DFT results

Crystal  Functional  Remark  Nearest-neighbour distance from adsorbate W to surface W [Å]  d_min(C–W), adsorbate C to surface W [Å]  d_min(H–W), adsorbate H to surface W [Å]  Longest W–C bond in the adsorbed species [Å]  Longest C–H bond in the adsorbed species [Å]  W-H bond length of the adsorbed species [Å]
W(CH3)5/W(110) adsorption system  rev-vdW-DF2  some starts fell apart, so it may be short-lived  2.60  2.25  1.99  2.48  1.18  2.03